Simulation summary

Within r2SCAN + harmonic transition-state theory, an O vacancy defect near the interface of an amorphous SiO2 film with a β-Ga2O3(-201) substrate (1.0 Å into the β-Ga2O3 from interface 1, total charge +2, reaction: H in the O vacancy + H on a nearby anion → the vacancy + H2) (remark: one path at one site in one model; only H's modes are counted; no tunnelling; not checked against measurements) is found to have a factor by which the forward reaction is faster with hydrogen than with deuterium at 125 °C of 3.2, a factor by which the forward reaction is faster with hydrogen than with deuterium at 400 °C of 2.1, a deuterium kinetic isotope effect (kH/kD) for the backward reaction at 125 °C of 1.8 and a deuterium kinetic isotope effect (kH/kD) for the backward reaction at 400 °C of 1.7.

Within r2SCAN + harmonic transition-state theory, a Si dangling bond (backed by three Si) near the interface of HfO2 on Si(001) (0.7 Å into the Si from interface 2, the lower (001) face of Si against HfO2, total charge 0, reaction: Si-Cl + H2O → Si-OH + HCl) (remark: one path at one site in one model; an end point may not be fully relaxed; more than one step, with one saddle converged; only H's modes are counted, with one too many at the saddle; no tunnelling; not checked against measurements) is found to have a factor by which the forward reaction is faster with hydrogen than with deuterium at 125 °C of 1.4 and a factor by which the forward reaction is faster with hydrogen than with deuterium at 400 °C of 1.2.

the •Si≡C3 defect near the Al2O3/4H-SiC(0001) interface (0.9 Å into the 4H-SiC from interface 1, the Si face, (0001), of 4H-SiC against Al2O3, total charge -1, reaction: among the atoms of Si-H + H in a bond of the channel, a step that breaks C-H, Si-H, O-Al and Al-O and forms Si-C, Si-H, O-Al, Al-O, Al-H, Al-O, O-Al and Al-H) was studied in r2SCAN + harmonic transition-state theory (remark: one path at one site in one model; a more direct path may be much lower; more than one step, with one saddle converged; only H's modes are counted; no tunnelling; not checked against measurements), where its factor by which the forward reaction is faster with hydrogen than with deuterium at 125 °C equals 4.3, its factor by which the forward reaction is faster with hydrogen than with deuterium at 400 °C equals 2.4, its deuterium kinetic isotope effect (kH/kD) for the backward reaction at 125 °C equals 1.9 and its deuterium kinetic isotope effect (kH/kD) for the backward reaction at 400 °C equals 1.6.

vacant O site near the boundary between HfO2 and GaN(0001) (0.8 Å into the amorphous HfO2 from interface 1, the Ga face, (0001), of GaN against HfO2, total charge +2, reaction: H in the O vacancy + H on a nearby anion → the vacancy + H2) was studied in r2SCAN + harmonic transition-state theory (remark: one path at one site in one model; may include a change elsewhere in the stack; the reactants have a lower arrangement; only H's modes are counted; no tunnelling; not checked against measurements), where its factor by which the forward reaction is faster with hydrogen than with deuterium at 125 °C equals 3.3 and its factor by which the forward reaction is faster with hydrogen than with deuterium at 400 °C equals 2.2.